First-principles data

- hafnium molybdenum boride Hf2MoB2 in Immm: r2SCAN Drude plasma energy ħΩ_p 5.06 eV, rms electron group velocity at E_F 5.78 ×10⁵ m/s, electrical resistivity times electron MFP 11.8 ×10⁻¹⁶ Ω m², min. plasma freq. 4.82 eV, maximum plasma energy ħω_p 5.22 eV, ρ_0λ along the best axis 10.2 ×10⁻¹⁶ Ω m²
- magnesium cobalt chromium oxide Mg30CoCrO32 in P4/mmm: r²SCAN+U m_e*[001] 17 m₀
- MnVF6 in P-1: r²SCAN+U electron DOS effective mass 4.5 m₀, effective density of states in the conduction band at 300 K 2.4e+20 per cm³, energy of the next same-spin conduction band above the lowest conduction band 0.06 eV, E_CBM(opposite spin) − E_CBM 0.95 eV, hole effective mass m_h* 7.9 m₀, m_dh* 6.2 m₀
- TiSi2-type TiGe2: r2SCAN ε′(633 nm) 5.9, optical dielectric constant (imaginary part, 633 nm) 22
- strontium nickel hydride Sr2NiH6 in Cmce: r²SCAN shifted to the HSE06 gap long-wavelength limit of the optical refractive index n_∞ 2.54, high-frequency relative permittivity 6.48, refractive index at a wavelength of 589 nm 3.46, Δn (long-wavelength limit) 0.701, double refraction for 589 nm light 1.822, direct absorption onset at α = 1 μm⁻¹ 2.34 eV
- strontium indium sulfide Sr4InS5 in I4: r²SCAN+rVV10 (remark: metallic, and in good metals electrons carry most of the heat) Pugh ratio (K/G) 1.75, longitudinal speed of sound 4.90 km/s, transverse speed of sound 2.79 km/s, average speed of sound 3.10 km/s, Debye temp. 310 K, κ_L,min 0.66 W/(m·K)
- strontium iridium gallium germanide SrIr2GaGe in P4/nmm: r2SCAN ΔH_f -0.69 eV per atom
- NpS2Cl2 in C2/m: r²SCAN+rVV10 mean Bader atomic volume of neptunium 18.2 Å3, mean Bader atomic volume of sulfur 27.0 Å3, mean Bader atomic volume of chlorine 29.3 Å3